crystal & case & method & remark & H(298 K) − ΣH(free reactants, 298 K) [kJ mol⁻¹] \\
\hline
reactant complex of the gas-phase abstraction Pt(MeCp)(CH3)3 + OH → Pt(cyclo[C(CH2)CHCHCHCH])(CH3)3 + H2O & doublet & PBE0-D3(BJ)//ωB97X-D3(BJ) & not checked against measurements & -18.6 \\